DFT (r2SCAN) gives tetragonal Ti3SnH2 (P42/mmc) a formation energy from the elements of -0.48 eV atom⁻¹.

DFT (r2SCAN) predicts that orthorhombic HfZrN (Cmmm) has a volume per atom of 15.7 Å³/atom.

DFT (r2SCAN) predicts that tetragonal Cs2In3 (I4/mmm) has a magnetic moment of 0.00 μB per atom.

AMSET without the carriers' screening of phonons (r2SCAN's bands fitted to HSE06's, with spin-orbit coupling) predicts that RbScTe2 (R-3m) has an electron mobility at 600 K (AMSET) of 10 cm²/(V s), an AMSET-predicted Seebeck coefficient α at 600 K for 10¹⁹ cm⁻³ electron doping of -452 uV/K, an electrical conductivity σ calculated with AMSET for 10¹⁹ cm⁻³ electron doping at 600 K of 15 S/cm, an AMSET-calculated n-type mobility at 600 K along the axis with the second-highest mobility of 12 cm²/(V s), an electron drift mobility μ computed using AMSET at a carrier density of 10¹⁹ cm⁻³ and 600 K of 9 cm²/(V s) and an intrinsic electron–polar-phonon scattering rate at 600 K of 265.1 per ps.

DFT (r2SCAN) gives tetragonal CdGaAlTe4 (I-4) a magnetic moment of 0.00 μB per atom.

DFT (r2SCAN) predicts that tetragonal YZnAsO (P4/nmm) has a density ρ of 5.91 g/cm³, an E_compound − E_competing phases of -27 meV per atom and an E_coh of 4.86 eV atom⁻¹.

DFT (r2SCAN) gives chalcopyrite zinc germanium diphosphide an electron effective mass of 0.40 m_0.

r2SCAN+rVV10 gives trigonal magnesium dibromide (P-3m1) a magnetic moment of 0.00 μB per atom.

r2SCAN+rVV10 predicts that tetragonal K4OBr2 (I4/mmm) has an average sound velocity v_m of 2.11 km s⁻¹, a highest acoustic velocity v_max over all propagation directions of 4.12 km s⁻¹, a minimum sound velocity over all directions of 1.47 km s⁻¹, an acoustic impedance Z (polycrystal) of 9.2 MRayl and a Cahill minimum thermal conductivity κ_min at 300 K of 0.41 W/mK.

optB86b-vdW predicts that monoclinic TeI2Br (C2/m) has a density ρ of 4.55 g/cm³ and an E_compound − E_competing phases of 84 meV per atom.

DFT (PBEsol) gives tetragonal ZrNiPt2 (P4/mmm) a formation energy from the elements of -0.89 eV atom⁻¹.

r2SCAN+rVV10 gives tetragonal PtMoTe (P4/nmm) a formation energy from the elements of 0.03 eV atom⁻¹.

DFT (r2SCAN) gives antifluorite diiridium phosphide an electrical resistivity due to phonon scattering at 300 K in the direction of highest conductivity, calculated with r²SCAN of 3.83 μΩ-cm.

r2SCAN+rVV10 gives hexagonal silicon monoarsenide (P63/mmc) a m_h* along the heaviest direction of 1.061 m_0, a separation ΔE between the top valence band and the next lower band at the hole band edge of 1.00 eV, a mean effective mass m* of the heavier charge carrier of 0.36 m_0 and a contrast between electron and hole directions of 12.7.

r2SCAN+rVV10 gives CaAl2Te4 (P4/nbm) a volume per atom of 31.4 Å³/atom.

DFT (r2SCAN) gives BiF3 (P63/mmc) a m_h* along the heaviest direction of 11.79 m_0, a separation ΔE between the top valence band and the next lower band at the hole band edge of 0.02 eV, a minimum CB to CB+1 separation ΔE_min around the CBM of 0.00 eV, a closest approach in energy of the top valence band to the next lower band around the VBM of 0.00 eV, a mean effective mass m* of the heavier charge carrier of 2.15 m_0 and an electron–hole mass asymmetry (larger mean mass divided by smaller) of 1.27.